First-principles data

Calculations on a neutral vacancy on the carbon sublattice in rocksalt zirconium(IV) carbide (Fm$\bar{3}$m, No. 225) (cell size N$_{atoms}$ = 32) with PBE yield a near-Fermi-level density of states (DOS, window half-width ≈ 0.4 eV) of 0.227 states/eV per atom.